Computed values

1. RuPtO4 (Cmmm), at 2 GPa: HSE12s+SOC (remark: doubtful) calculated E_g 1.18 eV